Simulation summary

Crystal	Space group	Theory	Result
Ag2CuHgCl6	P1	r2SCAN+rVV10	total magnetic moment per atom 0.0 μB/atom
ZnFeLa₂N	No. 123	r²SCAN	electron occupation of the 3d subshell per zinc atom 9.9; zinc 3d band centre (filled states only, Fermi level at zero) -7.29 eV; electron occupation of the 2p subshell per nitrogen atom 4.1; nitrogen 2p band centre (filled states only, Fermi level at zero) -4.29 eV
SnInAu₆	No. 123	r²SCAN	Au–Au nearest-neighbor distance 2.96 angstrom; NN Au–In separation 2.96 angstrom; NN Au–Sn separation 2.97 angstrom
SrRhPdBi2	P21/m	r2SCAN+rVV10	absorption cross section per unit volume of a small sphere in water from 400 to 700 nm 27 μm²/μm³; absorption cross section per unit volume of a small sphere in water from 700 to 1350 nm 6.8 μm²/μm³